Calculated properties

| formula | space group | case | theory | remark | result |
|---|---|---|---|---|---|
| MnFeIr$_2$ | P4/mmm | 193Ir Mössbauer effect | DFT (r2SCAN) | - | quadrupole splitting (QS) at the Ir site 2.25 mm/s; electric field gradient (EFG) V$_{zz}$ at iridium nuclei 14.2 ×10²¹ V/m²; (V$_{xx}$ − V$_{yy}$)/V$_{zz}$ at the Ir site 0.41 |
| Cr$_3$GeN | P$\bar{4}$2$_1$m | - | r2SCAN with spin–orbit coupling | - | magnetocrystalline anisotropy coefficient 0.17 MJ/m³; magnetic anisotropy ΔE 0.023 meV per magnetic atom |
| monoclinic H2 Mn1 S2 | C2/m | - | r2SCAN with spin–orbit coupling | - | Mn orbital moment for magnetization along the b axis 0.003 μ_B; orbital moment μ$_L$ of Mn for spins parallel to [1 0 0.01] 0.003 μ_B |
| Zr$_2$Co$_2$Zn$_3$ | C2/m | - | r2SCAN with spin–orbit coupling | - | orbital moment μ$_L$ of Zr for spins parallel to [1 0 −0.53] 0.003 μ_B; orbital moment μ$_L$ of Co for spins parallel to [1 0 −0.53] 0.061 μ_B; Zr orbital moment for magnetization along the b axis -0.005 μ_B |
| CuAuS$_4$ | P2/c | - | DFT (r2SCAN) | - | magnitude of the Au quadrupole coupling constant 351 MHz; highest zero-field quadrupole resonance frequency of the Au nuclei 180 MHz |
| F-43m InP(100) on I-42d ZnSnAs2(100), fit 2 | - | - | r2SCAN+rVV10 | not checked against measurements | valence band offset ΔE$_v$ (positive if lower in ZnSnAs$_2$) -0.48 eV; conduction band offset ΔE$_c$ (positive if lower in ZnSnAs$_2$) 0.29 eV |
| monoclinic Ag2HgSnTe2S2 | C2, No. 5 | Gd_Hg center | r2SCAN+rVV10 with HSE06 band edges | 4f levels left out | (+1/0) CTL above the VBM 0.65 eV; (+1/0) CTL below the CBM 0.01 eV |
| Cu$_2$HgO$_4$ | I4$_1$/a | - | GW (G0W0@r2SCAN) | - | theoretical lowest direct bandgap 0.96 eV; Z(VBM) 0.66; QP weight at the CBM 0.67; theoretical E$_g$^SOC 0.95 eV; theoretical lowest direct bandgap including spin-orbit interaction 0.95 eV |
| TlSrMnBr5 | C2/c | - | r2SCAN with spin–orbit coupling | - | orbital moment μ$_L$ of Mn for spins parallel to [1 0 0.11] 0.014 μ_B; Mn orbital moment for magnetization along the b axis 0.013 μ_B |
| P41212 SiO2(001) on Fm-3m LaP(100) | - | - | r2SCAN+rVV10 | - | W$_{sep}$ 1.13 J/m^2; dipole-induced potential shift at the interface 3.15 eV |
| Pu$_2$(CN$_2$)N$_2$ | P$\bar{3}$m1 | - | DFT (r2SCAN) | - | average Bader volume of Pu 17.4 Å³; average Bader volume of C 7.9 Å³; average Bader volume of N 14.9 Å³ |
| lithium orthoniobate (Li$_3$NbO$_4$) | P2/c | point defect Mn$_{\mathrm{Li}}$, 2f position, fractional coordinates 0.5, 0.87, 0.25, optimal growth conditions for forming this defect | r2SCAN with HSE06 band edges | further charges may be stable | formation energy (charge 0, Fermi level at VBM) 1.97 eV |
| AgCuS | Pnma | - | r2SCAN with spin–orbit coupling | The undoped crystal's own electrons and holes change the coefficient by 10 μV/K or more up to 10¹⁸ per cm³ at 600 K and up to 10¹⁹ at 900 K, and the second set's often at heavier doping and lower temperature too. Those values, of which some even have their sign reversed, hang on the gap, and on giving electrons and holes the same relaxation time. r2SCAN usually makes a gap too narrow | intrinsic thermopower at room temperature 259 μV K⁻¹ |
| Rb$_3$KHg$_2$F$_9$ | P$\bar{3}$m1 | - | DFT (r2SCAN) | - | electric field gradient (EFG) V$_{zz}$ at mercury nuclei 4.14 ×10²¹ V/m²; (V$_{xx}$ − V$_{yy}$)/V$_{zz}$ at the Hg site 0.00 |
| MgIr$_4$ | I4/m | - | DFT (r2SCAN) | - | magnitude of the Ir quadrupole coupling constant 147 MHz; highest zero-field quadrupole resonance frequency of the Ir nuclei 78.6 MHz |
| Zn$_2$MnSe$_3$ | Cc | - | DFT (r2SCAN) | - | rms displacement of Se along the a axis at 298 K 0.103 Å; Se rms displacement from equilibrium along b, ⟨u_b²⟩^(1/2), at 298 K 0.103 Å; u$_{rms}$ of Se along c at 298 K 0.104 Å |
| cubic C(110) on top of AgAlTe$_2$(110) | - | - | r2SCAN+rVV10 | - | W$_{sep}$ 1.38 J/m^2; dipole-induced potential shift at the interface 0.56 eV |
| monoclinic hafnium oxide | P2$_1$/c | Ba$_{\mathrm{Hf}}$–C$_{\mathrm{O}}$ complex | PBE0 | the host may rearrange around Ba_Hf–C_O(+6); Ba_Hf–C_O(+6) may not be converged; the host may rearrange around Ba_Hf–C_O(+4); Ba_Hf–C_O(+4) may not be converged | (+6/+4) CTL above the VBM 0.80 eV |
| SrAu$_2$In | R$\bar{3}$m | - | DFT (r2SCAN) | - | electric field gradient (EFG) V$_{zz}$ at gold nuclei 21.8 ×10²¹ V/m²; (V$_{xx}$ − V$_{yy}$)/V$_{zz}$ at the Au site 0.00 |
| 3C-SiC–a-Tm$_2$O$_3$ interface | - | - | r2SCAN with hybrid band edges | a learned potential made the glass; this method failed its lab check; 4f levels left out | hole barrier height 0.523 eV |
| Hf$_4$AuC$_2$Sb | P$\bar{6}$m2 | 197Au Mössbauer effect | DFT (r2SCAN) | - | quadrupole splitting (QS) at the Au site -4.82 mm/s; electric field gradient (EFG) V$_{zz}$ at gold nuclei -45.4 ×10²¹ V/m²; (V$_{xx}$ − V$_{yy}$)/V$_{zz}$ at the Au site 0.00 |
| α-Hf(HPO$_4$)$_2$·H$_2$O | - | point defect v$_{\mathrm{H}}$, 4e site, x = 0.33, y = 0.77, z = 0.33, in the growth limit that most favours the defect | r2SCAN+rVV10 with HSE06 band edges | - | formation energy (E$_F$ = E$_g$/2) -0.22 eV |
| Ti$_3$Nb$_3$Pt$_2$ | R32 | - | DFT (r2SCAN) | - | electric field gradient (EFG) V$_{zz}$ at platinum nuclei -1.85 ×10²¹ V/m²; (V$_{xx}$ − V$_{yy}$)/V$_{zz}$ at the Pt site 0.00 |
| Zn2(BO3)(OH) | P21 | at 300 K | DFT (r2SCAN) | - | lattice component of thermal conductivity (κ$_l$) 5.2 W/(m K); phonon thermal conductivity of the isotopically pure crystal 5.2 W/(m K); phonon thermal conductivity κ$_{ph}$ in grains of size 100 nm 3.2 W/(m K); lattice component of thermal diffusivity 2.3 mm²/s; heat-capacity-weighted anharmonic phonon linewidth as a percentage of frequency 2.5 |
| Sc$_3$Ir$_2$Sn$_3$ | P$\bar{6}$2m | 193Ir Mössbauer effect | DFT (r2SCAN) | - | quadrupole splitting (QS) at the Ir site 2.60 mm/s; electric field gradient (EFG) V$_{zz}$ at iridium nuclei 16.9 ×10²¹ V/m²; (V$_{xx}$ − V$_{yy}$)/V$_{zz}$ at the Ir site 0.00 |
| monoclinic ferric arsenate | - | - | r2SCAN with spin–orbit coupling | - | orbital moment μ$_L$ of Fe for spins parallel to [1 0 −0.32] 0.015 μ_B; Fe orbital moment for magnetization along the b axis 0.014 μ_B |
| Ba$_3$Sr$_2$Ag | Immm | - | DFT (r2SCAN) | - | cohesive energy per atom 2.15 eV/atom; electronic DOS g(E$_F$) 1.06 per eV per atom; γ$_{bare}$ 15.00 mJ/(mol K²); density 3.39 g/cm³ |
| LiAuI$_4$ | P2$_1$/c | - | r2SCAN+rVV10 | - | highest zero-field quadrupole resonance frequency of the Li nuclei 0.018 MHz; electric field gradient (EFG) V$_{zz}$ at gold nuclei 4.73 ×10²¹ V/m²; (V$_{xx}$ − V$_{yy}$)/V$_{zz}$ at the Au site 0.72 |
| Nb$_5$In | P4/mmm | - | DFT (r2SCAN) | - | energy of the lowest-lying plasmon 14.51 eV; width of the hyperbolic region 0.00 eV |
| GaAlSbAs | R3m | - | HSE06 with spin–orbit coupling | - | intrinsic σ/τ along the a axis at room temperature 0.33 ×10¹⁸ per Ω m s; intrinsic σ/τ along the a axis at 600 K 1.1 ×10¹⁸ per Ω m s; intrinsic σ/τ along the a axis at 900 K 2.2 ×10¹⁸ per Ω m s; intrinsic c-axis conductivity normalised by the relaxation time τ at room temperature 0.18 ×10¹⁸ per Ω m s; intrinsic c-axis conductivity normalised by the relaxation time τ at 600 K 0.60 ×10¹⁸ per Ω m s; intrinsic c-axis conductivity normalised by the relaxation time τ at 900 K 1.2 ×10¹⁸ per Ω m s |
| V$_2$RuIr | P2$_1$/m | - | DFT (r2SCAN) | - | elastic tensor component C$_{25}$ -15.6 GPa; elastic tensor component C$_{35}$ 10.5 GPa |
| BaYAuSi3 | Fmmm | 197Au Mössbauer spectrum | DFT (r2SCAN) | - | quadrupole splitting (QS) at the Au site 3.29 mm/s; electric field gradient (EFG) V$_{zz}$ at gold nuclei 29.7 ×10²¹ V/m²; (V$_{xx}$ − V$_{yy}$)/V$_{zz}$ at the Au site 0.52 |